DFT results

gaseous TaF5 in the saturated vapor over solid Ta4F20, molecular crystal, space group C2/m, 1 formula unit per primitive cell by r2SCAN+rVV10//rev-vdW-DF2 (remark: the same calculation in rev-vdW-DF2 missed its lab check on differences between like compounds; melting and decomposition are ignored; a very soft mode may overstate the entropy and pressure) → gas-phase mole fraction at the 1 Torr saturation temperature 0.45
gaseous Zn2Cl4 in the saturated vapor over solid ZnCl2, framework structure, space group I-42d, 2 formula units per primitive cell by PBE0-D4//rev-vdW-DF2 (remark: the same calculation in rev-vdW-DF2 missed its lab check on differences between like compounds; melting and decomposition are ignored) → gas-phase mole fraction at the 1 Torr saturation temperature 0.0087
gaseous CuC10H21N2 in the saturated vapor over solid Cu2(C10H21N2)2 (C10H21N2 has SMILES CCC(C)N=C(C)[N-]C(C)CC), molecular crystal, sp. gr. C2/c, Z_prim = 2, one ordered configuration of the disordered crystal by PBE0-D4//rev-vdW-DF2 (remark: the same calculation in rev-vdW-DF2 missed its lab check on differences between like compounds; melting and decomposition are ignored; this method overstates metal-organics' vapor pressures, on average over tenfold; the crystal's structure is less sure, from a coarse mesh; a very soft mode may overstate the entropy and pressure) → gas-phase mole fraction at the 1 Torr saturation temperature 7.5e-22
gaseous TaCl5 in the saturated vapor over solid Ta2Cl10, molecular solid, C2/m, 3 f.u. per primitive cell by r2SCAN+rVV10//rev-vdW-DF2 (remark: the same calculation in rev-vdW-DF2 missed its lab check on differences between like compounds; melting and decomposition are ignored) → gas-phase mole fraction at the 1 Torr saturation temperature 1
gaseous MoOF4 in the saturated vapor over solid MoOF4, chain structure, space group P21/c, 8 formula units per primitive cell by r2SCAN+rVV10//rev-vdW-DF2 (remark: the same calculation in rev-vdW-DF2 missed its lab check on differences between like compounds; melting and decomposition are ignored) → gas-phase mole fraction at the 1 Torr saturation temperature 0.97
gaseous Al(tmeda)H3 in the saturated vapor over solid Al(tmeda)H3, structural motif: chains, space group: P21/c, formula units per primitive cell: 4 by r2SCAN-D4//rev-vdW-DF2 (remark: the same calculation in rev-vdW-DF2 missed its lab check on differences between like compounds; melting and decomposition are ignored; this method overstates metal-organics' vapor pressures, on average over tenfold) → gas-phase mole fraction at the 1 Torr saturation temperature 1
gaseous IrF5 in the saturated vapor over solid Ir4F20, P21/c molecular solid, 2 f.u. in each primitive cell, hypothetical packing borrowed from the analogous rhodium compound by PBE0-D4//rev-vdW-DF2 (remark: the same calculation in rev-vdW-DF2 missed its lab check on differences between like compounds; melting and decomposition are ignored; the crystal's vibrations may need more k-points) → gas-phase mole fraction at the 1 Torr saturation temperature 1.7e-14
gaseous AlC2H8N in the saturated vapor over solid Al3(NMe2)3H6, molecular solid, P21/c, 4 f.u. per primitive cell by r2SCAN-D4//rev-vdW-DF2 (remark: the same calculation in rev-vdW-DF2 missed its lab check on differences between like compounds; melting and decomposition are ignored; this method overstates metal-organics' vapor pressures, on average over tenfold) → gas-phase mole fraction at the 1 Torr saturation temperature 3.8e-10
gaseous Sn2Cl4 in the saturated vapor over solid SnCl2, chain structure, space group Pnma, 4 formula units per primitive cell by rev-vdW-DF2 (remark: this method missed its lab check on differences between like compounds; melting and decomposition are ignored; the crystal's vibrations may need more k-points; this functional's sublimation energies depend on the pseudopotentials) → gas-phase mole fraction at the 1 Torr saturation temperature 0.048
gaseous Al2(C2H7N2)2(Me)4 in the saturated vapor over solid Al2(C2H7N2)2(Me)4 (C2H7N2 has SMILES CN(C)[NH-]), hypothetical molecular crystal isostructural with the Ga analogue, space group P1̄, 1 f.u. per primitive cell by r2SCAN-D4//rev-vdW-DF2 (remark: the same calculation in rev-vdW-DF2 missed its lab check on differences between like compounds; melting and decomposition are ignored; this method overstates metal-organics' vapor pressures, on average over tenfold; a very soft mode may overstate the entropy and pressure) → gas-phase mole fraction at the 1 Torr saturation temperature 1
gaseous Hf2Cl8 in the saturated vapor over solid HfCl4, structural motif: chains, space group: P2/c, formula units per primitive cell: 2 by PBE0-D4//rev-vdW-DF2 (remark: the same calculation in rev-vdW-DF2 missed its lab check on differences between like compounds; melting and decomposition are ignored) → gas-phase mole fraction at the 1 Torr saturation temperature 7.5e-06
gaseous GaC2H8N in the saturated vapor over solid Ga3(NMe2)3H6, molecular crystal, space group P21/c, 4 formula units per primitive cell by rev-vdW-DF2 (remark: this method missed its lab check on differences between like compounds; melting and decomposition are ignored; this method overstates metal-organics' vapor pressures, on average over tenfold; this functional's sublimation energies depend on the pseudopotentials) → gas-phase mole fraction at the 1 Torr saturation temperature 8.5e-05
gaseous GaI3 in the saturated vapor over solid Ga2I6, molecular solid, P21/c, 2 f.u. per primitive cell by PBE0-D4//rev-vdW-DF2 (remark: the same calculation in rev-vdW-DF2 missed its lab check on differences between like compounds; melting and decomposition are ignored) → gas-phase mole fraction at the 1 Torr saturation temperature 0.98
gaseous ZrC10H30N6Si in the saturated vapor over solid Zr2(C6H18N4Si)2(NMe2)4 (C6H18N4Si has SMILES CN(C)[Si]([N-2])(N(C)C)N(C)C), molecular solid, C2/c, 2 f.u. per primitive cell by r2SCAN-D4//rev-vdW-DF2 (remark: the same calculation in rev-vdW-DF2 missed its lab check on differences between like compounds; melting and decomposition are ignored; this method overstates metal-organics' vapor pressures, on average over tenfold) → gas-phase mole fraction at the 1 Torr saturation temperature 5.3e-16
gaseous NbBr5 in the saturated vapor over solid Nb2Br10, molecular crystal, space group P-1, 1 formula unit per primitive cell by r2SCAN-D4//rev-vdW-DF2 (remark: the same calculation in rev-vdW-DF2 missed its lab check on differences between like compounds; melting and decomposition are ignored) → gas-phase mole fraction at the 1 Torr saturation temperature 1
gaseous Rh2(C11H19N2)4 in the saturated vapor over solid Rh2(C11H19N2)4 (C11H19N2 has SMILES CC(C)(C)c1cc(C(C)(C)C)[n-]n1), molecular solid, C2/c, 2 f.u. per primitive cell by r2SCAN-D4//rev-vdW-DF2 (remark: the same calculation in rev-vdW-DF2 missed its lab check on differences between like compounds; melting and decomposition are ignored; this method overstates metal-organics' vapor pressures, on average over tenfold) → gas-phase mole fraction at the 1 Torr saturation temperature 1